Calculated properties

With DFT-HSE06, we obtain for interstitial H next to interstitial O in HfO2 (Pca21) (charge 0, spin 1/2, about C1 symmetry, nucleus: Hf with 7 O at 2.09 to 2.21 Å, 3.6 Å from the atom with the most spin) (remark: this charge is never the stable one; the electron may be partly the host's own; the isotropic part lacks core polarization) a principal ¹⁷⁷Hf hyperfine value (smallest in size) of -9.60 MHz, a principal ¹⁷⁷Hf hyperfine value (middle in size) of -11.6 MHz and a principal ¹⁷⁷Hf hyperfine value (largest in size) of -12.2 MHz.
With DFT-HSE06, we obtain for a vacancy of O next to a vacancy of Zr in HfZrO4 (Pc) (polar orthorhombic phase, Hf and Zr in alternate (001) planes, charge -3, spin 1/2, on the O site with 1 Hf and 2 Zr at a mean 2.11 Å, about C1 symmetry, nucleus: Hf with 7 O at 2.04 to 2.25 Å, 6.07 Å from the atom with the most spin) (remark: the isotropic part lacks core polarization) a principal ¹⁷⁷Hf hyperfine value (smallest in size) of 9.19 MHz, a principal ¹⁷⁷Hf hyperfine value (middle in size) of 9.56 MHz and a principal ¹⁷⁷Hf hyperfine value (largest in size) of 10.1 MHz.